* SnGa<sub>2</sub>Al<sub>3</sub>La<sub>3</sub>O<sub>14</sub> in P321: DFT (PBEsol) mixing energy relative to La<sub>3</sub>Ga<sub>5</sub>SnO<sub>14</sub> and La<sub>3</sub>Al<sub>5</sub>SnO<sub>14</sub> in the P321 structure 3.700 meV per atom
* VCu<sub>3</sub>STe<sub>3</sub> in R3m: DFT (r2SCAN) CBM effective mass 1.58 m_e
* Au4Si in I-42m, (110) surface, 15.9 Å film: r2SCAN+SOC N(E) within ~0.2 eV of E<sub>F</sub> 0.143 states/eV per atom
* Li<sub>9</sub>Cs<sub>6</sub>SBr<sub>14</sub> in Cm: SCAN maximum site-projected spin moment 0.410 Bohr magnetons
* ZnSnGe<sub>2</sub>O<sub>6</sub> in C2/c: hybrid DFT (HSE06) calculated smallest direct gap 3.357 eV
* Sc<sub>2</sub>Mn<sub>2</sub>Ga<sub>2</sub>C (scandium manganese gallium carbide) in C2/m, (0 1 0) slab, t<sub>film</sub> = 8.2 Å: DFT (r2SCAN) (remark: doubtful: the cells may be in different spin or electronic states, so their differences needn't come from the stated change) work function Φ 3.6 eV
* yttrium fluoroselenide(1 0 1) surface in P4/nmm, t<sub>film</sub> = 10.1 Å: hybrid DFT (HSE06) EA 2.2 eV
* Ta<sub>3</sub>Nb<sub>2</sub>TiC<sub>6</sub> (tantalum niobium titanium carbide) in P-1, neutral C vacancy defect (Vac<sub>C</sub>) (next to 2 Nb, 3 Ta and 1 Ti), 24-atom simulation cell: DFT (r2SCAN) N(E) within ~0.4 eV of E<sub>F</sub> 0.314 states/eV per atom